Computed values

## diamond cubic Si in Fd-3m, Al on Si's site next to interstitial H, charge 0, Cs symmetry, local vibrational mode: the highest of 2, mainly a stretch of Si-H
r²SCAN results
share of the mode's kinetic energy (on the defect's H): 0.98
angle of the motion from a ⟨111⟩ direction (for the defect's H): 4 degrees

## 4H-SiC, O_C–H_i, 4H polytype, charge -1, C1 symmetry, local vibrational mode: the highest of 4
r²SCAN results
share of the mode's kinetic energy (on the defect's H): 0.98
angle of the motion from the c axis (for the defect's H): 86 degrees